Task: estimate the TASK result for an Al vacancy near the interface of Si3N4 deposited on the polar faces of Al0.25Ga0.75N (3.9 Å into Al0.25Ga0.75N from interface 2, N-face Al0.25Ga0.75N (000-1) / Si3N4, 4-fold N coordination) (remark: one site in one model; a nearby site is lower; a lower state of another sort isn't counted; the same calculation in HSE06 missed its lab check).
Answer: effective correlation energy U_eff at charge state -1 0.59 eV

Q: What does HISS give for O at an interstitial site near the interface between the MoS2 monolayer and its amorphous Al2O3 overlayer (in amorphous Al2O3, 5.5 Å away from interface 1, relaxed coordination 2 × Al + 1 × O in charge state +1 and 3 × Al in charge state -2) (remark: one site in one model; not converged with the cell's size; its depth differs with its charge; the same calculation in HSE06 missed its lab check)?
A: The effective correlation energy U_eff at charge state -1 is -0.32 eV.

Q: What does HISS give for H interstitial near the o-HfO2(100)/a-SiO2 interface (o-HfO2, d = 6.1 Å from interface 2, coordinated by 1 O for q = +1 and by 2 Hf for q = -1) (remark: one site in one model; the H stays a proton, with its electrons on the stack's own atoms; its depth differs with its charge; the same calculation in HSE06 missed its lab check)?
A: The effective correlation energy U_eff at charge state 0 is -3.48 eV.

Task: estimate the HISS result for interstitial H near the interface of Al2SiO5 on GaN(0001) (5.1 Å into the GaN from interface 2, the N face, (000-1), of GaN against Al2SiO5, bonded to 1 N at charge +1, bonded to 3 Ga at charge -1) (remark: one site in one model; the same calculation in HSE06 missed its lab check).
Answer: effective correlation energy U_eff at charge state 0 -2.76 eV

Task: estimate the HSE06 result for near-interfacial O_i defect in an a-ZrO2/a-Al2O3 stack (distance to interface 2 = 3.2 Å, in a-ZrO2, CN(O) = 2 at q = +2, CN(Zr) = 3 at q = -2) (remark: one site in one model; the defect moves or rebonds away from this site; its depth differs with its charge; this method missed its lab check).
Answer: effective correlation energy U_eff at charge state 0 0.78 eV and effective correlation energy U_eff at charge state -1 -0.44 eV

Task: estimate the TASK result for interstitial H near the interface of amorphous SiO2 on monolayer MoS2 (0.4 Å into the monolayer MoS2 from interface 1, bonded to 1 O at charge +1, bonded to 1 H at charge -1) (remark: one site in one model; includes a wider rearrangement of the stack; the defect moves or rebonds away from this site; its depth differs with its charge; the same calculation in HSE06 missed its lab check).
Answer: effective correlation energy U_eff at charge state 0 -0.71 eV

Q: What does r2SCAN give for substitutional nitrogen (N_O) near the interface in an amorphous Al2O3-on-InGaZnO4 stack, both layers amorphous (interface 2, depth 0.4 Å into a-Al2O3, CN(Al) = 2, CN(In) = 2) (remark: one site in one model; includes a wider rearrangement of the stack; not converged with the cell's size; the same calculation in HSE06 missed its lab check)?
A: The effective correlation energy U_eff at charge state +2 is 0.44 eV.

Task: estimate the r2SCAN result for a vacant Ge site near the interface between a SiO2 layer and the underlying Si0.75Ge0.25(110) held at the in-plane lattice constant of Si (depth in Si0.75Ge0.25 = 6.5 Å relative to interface 2, first-shell neighbours 1×Ge, 3×Si) (remark: one site in one model; includes a wider rearrangement of the stack; the same calculation in HSE06 missed its lab check).
Answer: effective correlation energy U_eff at charge state 0 0.85 eV, effective correlation energy U_eff at charge state -1 0.30 eV and effective correlation energy U_eff at charge state -2 0.55 eV

Q: What does HISS give for near-interfacial O_i defect in an a-HfO2/a-InGa3Zn2O8 stack (a-HfO2 at 0.0 Å from interface 2, charge state +2: 2 O, charge state -2: 2 Hf + 1 In + 1 Zn) (remark: one site in one model; the defect moves or rebonds away from this site; its depth differs with its charge; the same calculation in HSE06 missed its lab check)?
A: The effective correlation energy U_eff at charge state +1 is 0.75 eV.

Q: What does r2SCAN give for a P vacancy near the interface of Al2O3 on In-terminated InP(001) (1.9 Å into the InP from interface 2, the lower cation-terminated (001) face of InP against Al2O3, at a site bonded to 4 In) (remark: one site in one model; the defect moves or rebonds away from this site; includes a wider rearrangement of the stack; the same calculation in HSE06 missed its lab check)?
A: The effective correlation energy U_eff at charge state +2 is -0.22 eV, the effective correlation energy U_eff at charge state +1 is 0.84 eV and the effective correlation energy U_eff at charge state 0 is 0.24 eV.

Q: What does HSE06 give for an O vacancy near the a-Al2O3/ZnO(11-20) interface (at a depth of 1.7 Å in amorphous Al2O3 from interface 1, 3-fold coordinated by Al) (remark: one site in one model; a nearby site is lower; a lower state of another sort isn't counted; a lower structure may be missing; this method missed its lab check)?
A: The effective correlation energy U_eff at charge state +1 is -0.88 eV.

Task: estimate the HISS result for an N vacancy near the interface of Si3N4 on GaN(1-100) (2.5 Å into the amorphous Si3N4 from interface 2, at a site bonded to 3 Si) (remark: one site in one model; the same calculation in HSE06 missed its lab check).
Answer: effective correlation energy U_eff at charge state +1 2.45 eV and effective correlation energy U_eff at charge state 0 0.69 eV